Simulation summary

compound, symmetry, functional, result
BaPdTe₂, Cmcm, optB86b-vdW, heat of formation -1.0 eV atom⁻¹
CsSiCl₃, R3m, r2SCAN+rVV10, calculated band gap 2.7 eV
Ca₄Ga₃Si₅, P-6m2, DFT (r2SCAN), V/N 21 Å^3/atom
BaTi₂SnO₆, R3m, hybrid DFT (HSE06), calculated minimum vertical gap between the valence and conduction bands 2.83 eV
PbTa₂O₆ (lead metatantalate), P4/m, hybrid DFT (HSE06), electronic dielectric constant 4.78; frequency of the softest optical mode at the Brillouin-zone center -87 cm-1; maximum phonon frequency ω_max at Γ (with NAC) 1002 cm-1
RbNbS₃, Cmc2₁, r2SCAN+rVV10, conduction-band density of states effective mass 1.22 m0; effective electron mass mn* in the direction of lowest mass 0.67 m0; electron effective mass in the heaviest direction 4.12 m0; energy separation to the next conduction band at the CBM 1.11 eV; hole DOS mass 1.81 m0; hole effective mass in the lightest direction 1.16 m0
Fe₂RhPt, I4/mmm, DFT (r2SCAN), ρ_calc 12.57 g cm⁻³; E_hull (compound itself excluded from the hull) 13 meV/atom; E_coh per atom 5.39 eV atom⁻¹; D(EF) 0.53 per eV per atom
PdZrCl₆, C2/m, the Bethe-Salpeter equation (on r2SCAN's bands), lowest singlet exciton binding energy from the Bethe–Salpeter equation 1.549 eV; E(S1) − E(T1) 734.2 meV